Calculated properties

We ran PBEsol on rhombohedral intermetallic Ru2Al2Co [R3m] and found that its average volume per atom is 13.3 Å^3/atom.
When monoclinic Cd2Hg4S3Se3 [Cm] is calculated with WC, the ΔE_f is -0.38 eV per atom.
We ran r2SCAN on hexagonal lanthanum sesquioxide (+1.8% shear, axes [11-20] and [1-100]) and found that its total energy per atom referenced to zero strain is 0.717 meV atom⁻¹ and its σ_shear is 0.770 GPa.
We ran LAK on trigonal intermetallic Pt2Cu4Al9 [P-3m1] and found that its calculated bandgap is 0.00 eV.
When BaAg2MnTe4 [I222] is calculated with r2SCAN, the average DOS within approximately ±0.2 eV of the Fermi level is 0.492 states/eV per atom, the spin polarization around the Fermi energy is 39.33 % and the maximum atom-resolved spin moment is 4.135 Bohr magnetons.
We ran LDA on Cl [C2/m] (remark: doubtful: it includes the strain energy of another functional's geometry) and found that its relative energy vs. the P21/c polymorph is 23.61 meV atom⁻¹.
When tetragonal intermetallic HfCr4Al3 [P4/mmm] is calculated with AM05, the average DOS within approximately ±0.2 eV of the Fermi level is 0.651 states/eV per atom, the spin polarization around the Fermi energy is -24.24 % and the maximum atom-resolved spin moment is 2.566 Bohr magnetons.
When rhombohedral Ba2PdTe (barium palladium telluride) [R-3m] is calculated with HSE06, the D_calc is 5.348 g/cc, the mean nearest-neighbour (NN) spacing is 3.373 Å, the cell length a is 4.799 Å, the c is 23.75 Å and the Te-site bond length averaged over the 6 nearest neighbours is 3.474 Å.
When monoclinic KRuO3 (potassium ruthenium oxide) [P21/c] is calculated with HSE06, the smallest first-neighbour distance of oxygen is 1.713 Å and the longest O bond length in the first coordination shell is 2.033 Å.
When monoclinic Hf3TiRh4As4 (hafnium titanium rhodium arsenide) [Pm] is calculated with PET-OMat-S (machine-learned potential), the softest optical mode frequency at q = 0 (negative if unstable) is 80.64 1/cm.
When NiPd2Fe [P4/mmm] is calculated with HSE06, the average DOS within approximately ±0.2 eV of the Fermi level is 0.484 states/eV per atom, the spin polarization around the Fermi energy is -55.53 % and the maximum atom-resolved spin moment is 3.698 Bohr magnetons.
We ran MACE-MPA-0 (machine-learned potential) on PdPtGe [P63mc] (-2.4% biaxial strain in the (0001) plane) and found that its average volume per atom is 16.1 Å^3/atom.
We ran HSE06@PBE on hexagonal magnesium thioindate [P63mc] (uniaxial strain ∥ [1-100]: -0.5%) and found that its calculated bandgap is 1.50 eV.
We ran r2SCAN+D3(BJ) on BiPOS2 [P4/nmm] (at 3 GPa) and found that its calculated bandgap is 0.00 eV.
When orthorhombic intermetallic AuAg2 [Immm] is calculated with r2SCAN, the average DOS within approximately ±0.2 eV of the Fermi level is 0.251 states/eV per atom, the average v_F is 12.39 10⁵ m/s, the shear modulus (VRH average) is 29.76 GPa, the modulus of elasticity (Hill average) is 82.47 GPa, the polycrystalline Poisson's ratio ν (Hill average) is 0.386 and the polycrystalline P-wave velocity is 3.483 km/s.
When cubic intermetallic Fe7Cu [Fm-3m] is calculated with r2SCAN, the magnetization M is 2.42 μB per atom.
When Y2AsPO6 [R3m] (on the lattice of Sc2AsPO6) is calculated with HSE06+BSE, the lowest direct exciton binding energy is 0.796 eV, the energy of the lowest optically active exciton is 4.337 eV and the 589 nm refractive index with excitonic contributions included is 1.955.
When Hf2ZrNi4Si4 [Immm] is calculated with HSE06, the calculated bandgap is 0.00 eV.
We ran r2SCAN+D3(BJ) on C8H6Se2 [P21/c] (at 3 GPa) and found that its hole effective mass (harmonic mean over directions) is 1.565 m_0.
We ran PBEsol on orthorhombic AsSSc3Se [Imm2] and found that its Debye temperature from elastic constants is 432.9 K.
When trigonal BaZrPd2Sb2 (barium zirconium palladium antimonide) [P-3m1] (ε_biax = +3% in the (0001) plane, all other strains zero) is calculated with PBEsol, the average DOS within approximately ±0.2 eV of the Fermi level is 0.586 states/eV per atom, the total energy per atom referenced to zero strain is 28.20 meV atom⁻¹ and the direction-averaged in-plane stress σ_ip (positive for tension) is 5.784 GPa.
When InAl3As2P2 [P3m1] is calculated with PBEsol, the ΔE_f is -0.40 eV per atom.
We ran PBEsol on Hf2MnS4 [C2/m] and found that its ΔE_f is -1.37 eV per atom.
When monoclinic Ta6O (tantalum oxide) [C2/m] (9 GPa) is calculated with HSE06, the average volume per atom is 15.8 Å^3/atom.